Computed values

triclinic C5H13N3O4S (#2) | r2SCAN+rVV10 | splitting of the top two valence bands 0.08 eV
monoclinic CaNb2F12 (calcium niobium fluoride) (#5) | r2SCAN+rVV10 | Nb–F nearest-neighbor distance 1.84 Å | Ca–F nearest-neighbor distance 2.25 Å